Simulation summary

DFT-LDA predicts that HfZrAs4 [Pmn21] has a lattice constant a of 3.633 Å, a lattice constant b of 6.705 Å, a lattice constant c of 8.890 Å, a density of 8.732 g/cm³, a mean distance to the nearest neighbour of 2.679 Å and a shortest distance between two atoms of 2.555 Å.

GGA-PBE gives ZrV [Pm-3m, No. 221] a density of 6.309 g/cm³, a mean distance to the nearest neighbour of 2.897 Å, a mean distance from V to its 8 nearest neighbours of 2.897 Å and a mean distance from Zr to its 8 nearest neighbours of 2.897 Å.

GGA-PBEsol gives the SrBiO2Cl (100) surface [Cmcm, No. 63] (11.4 Å thick film) a surface energy of 0.9 J/m2.

GGA-PBEsol gives AlIn3PAs2Sb [Amm2] a formation energy of -0.1 eV/atom.

DFT-LDA gives substitutional phosphorus on the sulfur site (P_S) (next to 3 Mo) in MoVS4 [P-6m2, No. 187] (substitution level 1/16) (remark: doubtful: it includes the strain energy of another functional's geometry) a substitution energy of 2.1 eV.

r2SCAN meta-GGA predicts that Hf2CN [R-3m] has a lattice constant a of 3.239 Å, a lattice constant c of 31.68 Å, a density of 13.26 g/cm³, a mean distance to the nearest neighbour of 2.261 Å and a shortest distance between two atoms of 2.251 Å.

revPBE gives a neutral fluorine monovacancy (V_F) in CaF2 [Fm-3m, No. 225] (24-site supercell, μ_Ca at the Ca-rich limit) a formation energy of 0.7 eV.

GGA-PBE gives the orthorhombic NiGe (010) surface (8.7 Å thick film) a density of states within about 0.4 eV of the Fermi level of 0.545 states/eV per atom.

revPBE gives a neutral germanium monovacancy (V_Ge) (site 1 of 3) in Si2CGe [P3m1, No. 156] (calculated in a cell of 36 atoms) a density of states within about 0.4 eV of the Fermi level of 0.175 states/eV per atom.

r2SCAN meta-GGA predicts that the AlBAs2 (11-20) surface [R3m, No. 160] (7.4 Å thick film) has an ionization potential of 5.3 eV.

PBE+D3 predicts that a two-dimensional crystal of CuSnO2 [P4mm, No. 99] (2L) (remark: doubtful) has a work function of 5.1 eV.

r2SCAN meta-GGA gives the Au (001) surface [Fm-3m, No. 225] (12.4 Å thick film) a mean distance to the nearest neighbour of 2.915 Å, a distance between the film's outermost nuclei of 10.30 Å and a shortest distance between two atoms of 2.907 Å.

revPBE gives the Ag3Cd (0001) surface [P6_3/mmc, No. 194] (9.6 Å thick film) (remark: doubtful: it includes the strain energy of another functional's geometry) a surface energy of 0.5 J/m2.

MACE-MPA-0 (machine-learned potential) gives Ni2InSb [Pmn21] (remark: without LO-TO splitting) a highest zone-center phonon of 205 cm-1.

r²SCAN+D3(BJ)-ATM gives substitutional indium on the zinc site (In_Zn) (site 1 of 2) in CdZn2Te3 [P6_3mc, No. 186] (substitution level 1/12) (remark: doubtful: it includes the strain energy of another functional's geometry) a substitution energy of 1.1 eV.

GGA-PBEsol gives Lu3AlO6 [R-3, No. 148] an elastic constant C33 of 227.9 GPa, an elastic constant C44 of 72.05 GPa, a Poisson's ratio (Hill average) of 0.306, a longitudinal speed of sound in a polycrystal of 5.591 km/s, a transverse speed of sound in a polycrystal of 2.956 km/s and an elastic Debye temperature of 426.6 K.